DFT results

Sb₂S₂Se [#166] (-2.25% biaxial strain in the (0001) plane) was studied in LDA (remark: doubtful: it relaxed to a cell whose proportions differ from the given one's by over 8%; without LO-TO splitting), where its top zone-centre optical mode equals 292 cm-1.